DFT results

Compound  Symmetry  Case  observed  Theory  Remark  Result
HfNb3S8  P-3m1, trigonal  nanosheet, N = 2 layers  -  optB88-vdW  -  E_vac − EF 5.61 eV
Ba2MnO3  C2/c, monoclinic  neutral O interstitial, 24-atom supercell  -  GGA-PBE  not the ground state  calculated largest Eg near the Fermi energy 0.374 eV; calculated E_gap (HOMO-LUMO) 0.374 eV
C54 TiGe2  Fddd, orthorhombic  -  -  GGA-PBE  -  electronic DOS in a window of about ±0.2 eV centered on the Fermi energy 0.352 states/eV per atom
HgMg3S2Te2  P1, triclinic  -  -  GGA-PBEsol  -  CBM effective mass 0.15 m0
KSrCO3F (11-20) surface  P-6m2, hexagonal  7.8 Å thick film  -  GGA-PBE  -  valence band maximum below the vacuum level 5.33 eV
Ge2TiSiN4O2  P1, triclinic  -  -  SevenNet-0 (machine-learned potential)  -  G_VRH 49.17 GPa; polycrystalline Young's modulus (Hill) 124.5 GPa; highest phonon frequency at q = 0 for the cell used in the calculation 920.8 cm-1; enthalpy of mixing ΔH_mix from the P21 end members GeSiN2O and GeTiN2O 20.21 meV atom⁻¹
fergusonite YNbO4  -  neutral Y on the Nb site, 24-atom supercell  -  r²SCAN  -  average outward movement of the atoms coordinating the defect site 0.284 Å; maximum change in position of a host atom 0.353 Å
Pt (110) surface  -  7.0 Å thick film  Pt (Fm-3m): mean surface energy = 2.28 J/m² (polycrystal)  LDA  doubtful: it includes the strain energy of another functional's geometry  surface energy γ 2.45 J m-2
GeBiSbTe4  R3m  -  GeBiSbTe4 (trigonal, R-3m): band gap = 0.2 eV  HSE  -  calculated bandgap energy 0.75 eV
HfTi3 (110) surface  P4/mmm, tetragonal  10.6 Å thick film  -  LDA  -  E_vac − EF 3.52 eV
Ti2SO (010) surface  Imm2, orthorhombic  6.1 Å thick film  -  r²SCAN  -  E_vac − EF 3.57 eV
NbCoNiSi2  I-4m2  (100) surface, 7.1 Å film  -  GGA-PBEsol  -  surface energy γ 2.71 J m-2
m-HfO2 (001) surface  -  5.2 Å thick film  -  HSEsol  doubtful: the cells may differ in a second way, such as a distortion that only some of them made, so their differences needn't come from the stated change  valence band maximum below the vacuum level 8.31 eV
InAlN2  R3m, rhombohedral  N-site C (next to 1 Al and 3 In), substitution level 1/14  -  HSE  doubtful  net magnetic moment of the simulation cell (spin only) 1 μB
SnCSi6 (11-20) surface  R3m, rhombohedral  7.5 Å thick film  -  r2SCAN+rVV10  -  E_vac − EF 4.61 eV
NaGaTe2  I4/mcm, tetragonal  -  -  r²SCAN  -  cell volume per atom 29.0 A^3/atom
ScGaO3  R32, rhombohedral  -  -  HSEsol  -  calculated bandgap energy 5.61 eV
In2AlBP4  Cm, monoclinic  -  -  GGA-PBEsol  -  formation energy per atom -0.11 eV per atom
In2GaAlO6  R3, rhombohedral  neutral Ga on the In site (site 1 of 2), supercell size: 40 atoms, reference: pure elements  -  AM05  doubtful: it includes the strain energy of another functional's geometry  E_form -0.43 eV
Zn3S2Se  Cm, monoclinic  S-site Sb (site 1 of 4), 25% Sb-doped  -  vdW-DF-C09  -  calculated E_gap (HOMO-LUMO) 0.000 eV
WCrTe4  P-6m2, hexagonal  -  -  rev-vdW-DF2  -  electronic DOS in a window of about ±0.4 eV centered on the Fermi energy 0.405 states/eV per atom; spin polarization near the Fermi level 39.12 %; largest local spin magnetic moment μ_spin 2.288 μB
SnGe4SeTe4 (11-20) surface  R3m, rhombohedral  8.4 Å thick film  -  HSE03  -  valence band maximum below the vacuum level 5.01 eV
Ge2SSe  Pmc2_1, orthorhombic  nanosheet, layer count 1  -  optB86b-vdW  -  electron affinity (EA) 3.46 eV
K2Li8TaNbO10  P1  -  -  GGA-PBEsol  -  Ta–neighbour distance averaged over the 5 closest atoms 1.970 Å
chalcopyrite BeSnAs2  I-42d, tetragonal  Sn-site Si, substitution level 1/8  -  r²SCAN  -  ΔE_sub 0.07 eV
AlGa5N6  P31m, trigonal  -  -  GGA-PBE  -  length of lattice vector a 5.547 Å; c lattice constant 5.211 Å; calculated density 5.497 g/cc; mean nearest-neighbor separation 1.940 Å; closest atom–atom distance 1.904 Å
Mg3ZnF8  Immm, orthorhombic  -  -  GGA-PBEsol  -  bulk modulus B0 104 GPa
L12 Ni3Fe  -  -  saturation moment per atom = 1.2 μB (Cu3Au type, ordered, approximate)  GGA-PBEsol  -  total magnetic moment per atom 1.22 μ_B/atom
InLiO  P4/mmm, tetragonal  -  -  LDA  -  electronic DOS in a window of about ±0.4 eV centered on the Fermi energy 0.165 states/eV per atom
In2GaAlAs4 (010) surface  Cm, monoclinic  6.3 Å thick film  -  LAK  -  electron affinity (EA) 4.50 eV
CaGa2Sb2  R-3m  -  -  PET-MAD-S 1.6 (machine-learned potential)  -  lowest zone-center optical phonon frequency (negative if imaginary) 59.56 cm-1
Ta4NbC5  I4/mmm, tetragonal  C-site N (next to 6 Ta), 10% N-doped  -  GGA-PBE  -  electronic DOS in a window of about ±0.4 eV centered on the Fermi energy 0.331 states/eV per atom